Within r2SCAN ΔSCF on r2SCAN+rVV10 geometries, a surface Hf atom (bonded to 5 O, and to Cl of the adsorbate; 0.9 Å below the adsorbate-free surface's top heavy atom; one of 2 alike) beside intact adsorbed AlCl3 on bare m-HfO2(001) surface (adsorption density 0.95 nm⁻²) (remark: its lab check passed, but had no case like this; the surface is metastable, as it has a lower form; at best metastable, as a reacted form is lower; less sure for a transition metal in a compound) is found to have a core-level Hf 4f7/2 binding-energy shift (relative to the substrate's own line) of 0.16 eV, an initial-state part of the Hf 4f7/2 shift (relative to the substrate's own line) of 0.05 eV and a final-state (screening) part of the Hf 4f7/2 shift (relative to the substrate's own line) of 0.11 eV.